Calculated properties

compound	space group	method	result
Fe-Pt-Ga compound FePt6Ga	P4/mmm, no. 123	DFT-r2SCAN	shear modulus 83.2 GPa; Young's modulus 224 GPa; Poisson ratio 0.35; density 18.2 g/cm³; hydrostatic bulk modulus 244 GPa; universal anisotropy index 0.26
Ni-Zn compound NiZn2	Cmcm, no. 63	DFT-r2SCAN	resistivity times mean free path along worst axis 13.3 ×10⁻¹⁶ Ω m²
Ca2MgWO6	P21/c	DFT-r2SCAN	electron effective mass 2.00 electron masses
RbCO	I4/mmm, no. 139	DFT-r2SCAN	calculated least direct gap 2.77 eV